Calculations on Ir migration by the vacancy mechanism in Ti (P63/mmc) (on Ti's site, paired with a vacancy of Ti) with RPBE on r2SCAN geometries (remark: not checked against measurements) yield a solute-vacancy binding energy (positive if they attract) of 0.28 eV. With RPBE//rev-vdW-DF2, we obtain for NH2NH adsorbed on Ir(211) precovered with 1.6 (Cp) per nm² (1.82 nm² cell) (remark: the same calculation in rev-vdW-DF2 missed its lab check on clean surfaces) a formation energy (against NH3(g) and H2(g)) of 1.19 eV. With TASK on r2SCAN geometries, we obtain for Mg-doped 3C-SiC (F-43m) with 6.25% of the Si sites substituted (3.0×10²¹ cm⁻³) (periodic array of neutral dopants, at the undoped r2SCAN lattice, no spin-orbit coupling) (remark: not checked against measurements; its carriers are neither clearly free nor bound) a shift of the conduction band edge on doping (aligned at the host's cores) of 0.216 eV, a spectral weight kept by the conduction band edge of 96 %, a share of the conduction band edge on Mg of 1.5 % and a spin splitting of the conduction band edge (minority minus majority) of 0.009 eV. With r²SCAN, we obtain for an O atom (bonded to 2 In and 2 Ga; to 3 In and 1 Ga without the defect; 2.51 Å from the defect) at interstitial H (charge -1; as a hydroxyl; nearest metals Ga at 2.4 Å, Ga at 2.7 Å, In at 2.7 Å, Ga at 2.8 Å and In at 3.2 Å) in amorphous oxide of In and Ga in the atomic ratio 1:5 (remark: not checked against measurements; a learned potential made the glass; it may ionize in a larger cell; metals trap two of the electrons, and in HSE06 such forms are almost never as stable as charge +1; without the cell's charged background, about 0.2 eV higher per unit of positive charge; with the core hole its sign may differ) an initial-state O 1s binding-energy shift (relative to its element's mean in the defect-free film) of -0.31 eV and an initial-state O 1s binding-energy shift (relative to the same atom without the defect) of -0.42 eV. With r²SCAN, we obtain for indium on the gallium site next to lithium on the gallium site in wurtzite GaN (P63mc, hexagonal) (charge -2, Cs symmetry, local vibrational mode: the highest of 9, mostly of atoms other than the defect's Li) (remark: may lie within the host's longitudinal optical band) a harmonic wavenumber of 772 cm-1 and a harmonic wavenumber (¹⁵N in place of ¹⁴N at an N 1.99 Å from the defect's Li) of 761 cm-1. Calculations on a surface Si atom (bonded to 4 Ti and 2 Si, and to S of the adsorbate; level with the adsorbate-free surface's top heavy atom) beside intact adsorbed COS on bare (001) surface of C54-TiSi2 (coverage 0.64 per nm²) with r2SCAN on r2SCAN+rVV10 geometries (remark: the thin slab distorts; the surface is metastable, as it has a lower form; partly dissociated, with a bond stretched by over 18%) yield a Bader charge of Si (ground state) of 0.17 e and a Bader charge of Si (with the core hole, counting its charge) of -0.49 e. Calculations on the etch step (*O)2SiF2 + CF3(g) → (*O)SiF2(CF3) + *O• (CF3• breaking the Si-O back bond, from the Si side) on α-quartz SiO2(0001) with 9.7 F per nm² (1.44 nm² cell) with r2SCAN+rVV10 (remark: not checked against measurements) yield an adsorption energy before reaction (negative if bound) of -0.21 eV and a reaction energy (from the separated reactants to the product) of 2.43 eV. Calculations on the reaction Zr-O + HCl → Zr-Cl + H-O of one molecule with one Zr-O bond in amorphous Zr2Al2O7 network (at one 2.17 Å bond picked as typical, with the attacked Zr bonded to 8 O, and the leaving O to 1 Al and 2 Zr at angles of 97° and 112° to the bond, before the molecule comes) with r2SCAN+rVV10 (remark: a learned potential made the glass) yield a Bader charge of the attacked Zr of 2.66 e and a Bader charge of the leaving O of -1.43 e.